Calculated properties

When CrPSeS3 (C2/m) is calculated with r2SCAN+rVV10 shifted to the HSE06 gap, the theoretical absorption onset energy minus bandgap is 0.15 eV, the photon energy at which the direct absorption coefficient reaches 10 μm⁻¹ is 2.93 eV, the direct absorption coefficient at 589 nm is 0.00 per μm and the theoretical maximum power conversion efficiency of a 0.5 μm thick solar cell from direct absorption is 12.0 %.
We ran r2SCAN+U+rVV10 shifted to the HSE06 gap on monoclinic titanium trichloride (C2/m) and found that its theoretical absorption onset energy minus bandgap is 0.07 eV, its photon energy at which the direct absorption coefficient reaches 10 μm⁻¹ is 4.53 eV, its direct absorption coefficient at 589 nm is 0.00 per μm and its theoretical maximum power conversion efficiency of a 0.5 μm thick solar cell from direct absorption is 7.3 %.
We ran r2SCAN shifted to the HSE06 gap on trigonal N3 Sc2 Y1 (P-3m1) and found that its theoretical absorption onset energy minus bandgap is 0.86 eV, its photon energy at which the direct absorption coefficient reaches 10 μm⁻¹ is 1.90 eV, its direct absorption coefficient at 589 nm is 16 per μm and its theoretical maximum power conversion efficiency of a 0.5 μm thick solar cell from direct absorption is 11.2 %.
We ran r2SCAN+rVV10 shifted to the HSE06 gap on monoclinic Bi4 Br2 Ru1 (C2/m) and found that its theoretical absorption onset energy minus bandgap is 0.39 eV, its photon energy at which the direct absorption coefficient reaches 10 μm⁻¹ is 1.78 eV, its direct absorption coefficient at 589 nm is 21 per μm and its theoretical maximum power conversion efficiency of a 0.5 μm thick solar cell from direct absorption is 22.4 %.
When RbGd2CuSe4 (Cmcm) is calculated with r2SCAN+rVV10 shifted to the HSE06 gap, the theoretical absorption onset energy minus bandgap is 0.36 eV, the photon energy at which the direct absorption coefficient reaches 10 μm⁻¹ is 2.99 eV, the direct absorption coefficient at 589 nm is 1.1 per μm and the theoretical maximum power conversion efficiency of a 0.5 μm thick solar cell from direct absorption is 14.8 %.
When monoclinic Cl8 Rb1 Tl2 U1 (P2/m) is calculated with r2SCAN+rVV10 shifted to the HSE06 gap, the theoretical absorption onset energy minus bandgap is 0.04 eV, the photon energy at which the direct absorption coefficient reaches 10 μm⁻¹ is 3.82 eV, the direct absorption coefficient at 589 nm is 5.5 per μm and the theoretical maximum power conversion efficiency of a 0.5 μm thick solar cell from direct absorption is 22.0 %.
We ran r2SCAN+rVV10 shifted to the HSE06 gap on orthorhombic indium sulfide iodide (Pmmn) and found that its theoretical absorption onset energy minus bandgap is 0.69 eV, its photon energy at which the direct absorption coefficient reaches 10 μm⁻¹ is 3.24 eV, its direct absorption coefficient at 589 nm is 0.00 per μm and its theoretical maximum power conversion efficiency of a 0.5 μm thick solar cell from direct absorption is 4.8 %.
We ran r2SCAN+rVV10 shifted to the HSE06 gap on Au2GaAlSe4 (I-4) and found that its theoretical absorption onset energy minus bandgap is 0.04 eV, its photon energy at which the direct absorption coefficient reaches 10 μm⁻¹ is 2.34 eV, its direct absorption coefficient at 589 nm is 8.0 per μm and its theoretical maximum power conversion efficiency of a 0.5 μm thick solar cell from direct absorption is 22.7 %.
When monoclinic I8 In2 Ru1 (C2/m) is calculated with r2SCAN+rVV10 shifted to the HSE06 gap, the theoretical absorption onset energy minus bandgap is 0.32 eV, the photon energy at which the direct absorption coefficient reaches 10 μm⁻¹ is 3.05 eV, the direct absorption coefficient at 589 nm is 0.052 per μm and the theoretical maximum power conversion efficiency of a 0.5 μm thick solar cell from direct absorption is 14.5 %.
When monoclinic Ag1 La1 Sr1 Te3 (C2/m) is calculated with r2SCAN+rVV10 shifted to the HSE06 gap, the theoretical absorption onset energy minus bandgap is 0.62 eV, the photon energy at which the direct absorption coefficient reaches 10 μm⁻¹ is 2.50 eV, the direct absorption coefficient at 589 nm is 2.4 per μm and the theoretical maximum power conversion efficiency of a 0.5 μm thick solar cell from direct absorption is 17.1 %.
We ran r2SCAN+rVV10 shifted to the HSE06 gap on orthorhombic Pa1 Te4 Tl3 (Cmmm) and found that its theoretical absorption onset energy minus bandgap is 0.56 eV, its photon energy at which the direct absorption coefficient reaches 10 μm⁻¹ is 1.95 eV, its direct absorption coefficient at 589 nm is 16 per μm and its theoretical maximum power conversion efficiency of a 0.5 μm thick solar cell from direct absorption is 12.8 %.
When monoclinic Cl2 K1 (C2/m) is calculated with r2SCAN+rVV10 shifted to the HSE06 gap, the theoretical absorption onset energy minus bandgap is 0.00 eV, the photon energy at which the direct absorption coefficient reaches 10 μm⁻¹ is 3.74 eV, the direct absorption coefficient at 589 nm is 0.00 per μm and the theoretical maximum power conversion efficiency of a 0.5 μm thick solar cell from direct absorption is 0.5 %.
We ran r2SCAN+rVV10 shifted to the HSE06 gap on LiTlRuCl6 (P312) and found that its theoretical absorption onset energy minus bandgap is 0.03 eV, its photon energy at which the direct absorption coefficient reaches 10 μm⁻¹ is 1.51 eV, its direct absorption coefficient at 589 nm is 16 per μm and its theoretical maximum power conversion efficiency of a 0.5 μm thick solar cell from direct absorption is 25.7 %.
We ran r2SCAN shifted to the HSE06 gap on Li2SrAsH (Cmcm) and found that its theoretical absorption onset energy minus bandgap is 0.41 eV, its photon energy at which the direct absorption coefficient reaches 10 μm⁻¹ is 2.82 eV, its direct absorption coefficient at 589 nm is 0.00 per μm and its theoretical maximum power conversion efficiency of a 0.5 μm thick solar cell from direct absorption is 13.1 %.
We ran r2SCAN shifted to the HSE06 gap on monoclinic Cl1 Np1 O8 P2 (C2/m) and found that its theoretical absorption onset energy minus bandgap is 0.08 eV, its photon energy at which the direct absorption coefficient reaches 10 μm⁻¹ is 2.19 eV, its direct absorption coefficient at 589 nm is 3.6 per μm and its theoretical maximum power conversion efficiency of a 0.5 μm thick solar cell from direct absorption is 21.3 %.
When CsOsOBr4 (C2/m) is calculated with r2SCAN+rVV10 shifted to the HSE06 gap, the theoretical absorption onset energy minus bandgap is 0.06 eV, the photon energy at which the direct absorption coefficient reaches 10 μm⁻¹ is 1.20 eV and the theoretical maximum power conversion efficiency of a 0.5 μm thick solar cell from direct absorption is 4.7 %.
We ran r2SCAN+U shifted to the HSE06 gap on trigonal Cs1 Fe1 O6 Os1 (P312) and found that its theoretical absorption onset energy minus bandgap is 0.06 eV, its photon energy at which the direct absorption coefficient reaches 10 μm⁻¹ is 2.12 eV, its direct absorption coefficient at 589 nm is 8.8 per μm and its theoretical maximum power conversion efficiency of a 0.5 μm thick solar cell from direct absorption is 26.6 %.
When triclinic Ag1 F1 O1 (P-1) is calculated with r2SCAN shifted to the HSE06 gap, the theoretical absorption onset energy minus bandgap is 0.32 eV, the photon energy at which the direct absorption coefficient reaches 10 μm⁻¹ is 2.36 eV, the direct absorption coefficient at 589 nm is 1.1 per μm and the theoretical maximum power conversion efficiency of a 0.5 μm thick solar cell from direct absorption is 16.9 %.
We ran r2SCAN+rVV10 shifted to the HSE06 gap on K4Ba2GeP4 (Cc) and found that its theoretical absorption onset energy minus bandgap is 0.19 eV, its photon energy at which the direct absorption coefficient reaches 10 μm⁻¹ is 2.36 eV, its direct absorption coefficient at 589 nm is 7.8 per μm and its theoretical maximum power conversion efficiency of a 0.5 μm thick solar cell from direct absorption is 28.0 %.
We ran r2SCAN shifted to the HSE06 gap with spin–orbit coupling on trigonal Bi1 Si1 Te3 (P-31m) and found that its theoretical absorption onset energy minus bandgap is 0.29 eV, its photon energy at which the direct absorption coefficient reaches 10 μm⁻¹ is 1.29 eV, its direct absorption coefficient at 589 nm is 50 per μm and its theoretical maximum power conversion efficiency of a 0.5 μm thick solar cell from direct absorption is 10.9 %.
When orthorhombic Ag3 Ba1 F6 (Cmmm) is calculated with r2SCAN shifted to the HSE06 gap, the theoretical absorption onset energy minus bandgap is 0.00 eV, the photon energy at which the direct absorption coefficient reaches 10 μm⁻¹ is 1.46 eV, the direct absorption coefficient at 589 nm is 5.1 per μm and the theoretical maximum power conversion efficiency of a 0.5 μm thick solar cell from direct absorption is 31.3 %.
When monoclinic O6 Pr6 S7 Ti2 (P2$_1$/m) is calculated with r2SCAN shifted to the HSE06 gap (remark: 4f levels left out), the theoretical absorption onset energy minus bandgap is 0.35 eV, the photon energy at which the direct absorption coefficient reaches 10 μm⁻¹ is 3.12 eV, the direct absorption coefficient at 589 nm is 0.020 per μm and the theoretical maximum power conversion efficiency of a 0.5 μm thick solar cell from direct absorption is 14.1 %.
When Pm6IrO12 (R-3) is calculated with r2SCAN shifted to the HSE06 gap (remark: 4f levels left out), the theoretical absorption onset energy minus bandgap is 0.09 eV, the photon energy at which the direct absorption coefficient reaches 10 μm⁻¹ is 2.36 eV, the direct absorption coefficient at 589 nm is 0.00 per μm and the theoretical maximum power conversion efficiency of a 0.5 μm thick solar cell from direct absorption is 17.5 %.
We ran r2SCAN+rVV10 shifted to the HSE06 gap on triclinic Br1 Cl8 Pu2 (P-1) and found that its theoretical absorption onset energy minus bandgap is 0.08 eV, its photon energy at which the direct absorption coefficient reaches 10 μm⁻¹ is 1.64 eV, its direct absorption coefficient at 589 nm is 5.4 per μm and its theoretical maximum power conversion efficiency of a 0.5 μm thick solar cell from direct absorption is 28.3 %.